r2SCAN+rVV10 gives the band of the bend of OH bonded to Si (mixed with the Si-O stretch of OH bonded to Si; motion of the slab's own bonds; one mode per cell) at the reacting site before the step O-H* + Hf(MeCp)2Me(OMe) → O-Hf(MeCp)2(OMe)* + CH4 on α-cristobalite SiO2(101) slab bearing 4.9 single silanols (≡Si-OH) per square nanometer of surface (1.6 nm² supercell) a share of the named motion in the band of 61 %.